Simulation summary

cubic V4SiTe4S4 (F-43m, no. 216) was studied in r²SCAN and PBEsol+U, where its largest ω_LO among the polar modes equals 412 1/cm. Within r2SCAN, monoclinic La2AgP2O (C2/m, no. 12) (at 600 K) is found to have a 50% quantile of the κ_L-weighted phonon frequency distribution for a 100 nm grain size of 53 1/cm and a 90% quantile of the κ_L-weighted phonon frequency distribution for a 100 nm grain size of 162 1/cm. Within r²SCAN+rVV10, tetragonal Ba2Ca2SbAsO (I4mm, no. 107) is found to have an rms vibrational amplitude of arsenic in the c direction at 298 K of 0.098 Å, a √⟨u_⊥c²⟩ of As at 298 K of 0.096 Å, an rms vibrational amplitude of oxygen in the c direction at 298 K of 0.117 Å and a √⟨u_⊥c²⟩ of O at 298 K of 0.087 Å. Within r²SCAN+rVV10, tetragonal Ag4HfSe4 (I-42m, no. 121) (remark: without LO-TO splitting) is found to have an ω_max(Γ) of 241 1/cm.